First-principles data

crystal, system, functional, result
[Al(C3H6NO3)(H2O)4]2+ in water, "octahedral, singlet, ligand bound by 1 amine N and 1 carboxyl O, protonated at alcohol O; ligand, in any protonation state: L-serinate", ωB97M-V/SMD//B3LYP-D4 with no outer waters, Wiberg bond order from Al to the ligand's carboxyl O 0.45; Wiberg bond order from Al to the ligand's amine N 0.37; lowest Wiberg bond order from Al to water 0.36; highest Wiberg bond order from Al to water 0.38
[Al(C3H7NO2)(OH)(H2O)4]2+ in water, "octahedral, singlet, ligand bound by 1 carboxyl O, protonated at amine N; ligand, in any protonation state: L-alaninate", ωB97M-V/SMD//B3LYP-D4 with no outer waters, Wiberg bond order from Al to the ligand's carboxyl O 0.40; Wiberg bond order from Al to hydroxide 0.59; lowest Wiberg bond order from Al to water 0.33; highest Wiberg bond order from Al to water 0.35